First-principles data

formula & space group & system & method & ΔE$_{f}$ [eV] \\
\hline
YNbO$_{4}$ & No. 13 & neutral O vacancy (VO) (3-fold site), 24-atom supercell, referenced to the pure elements & SevenNet-l3i5 (machine-learned potential) & 5.93 \\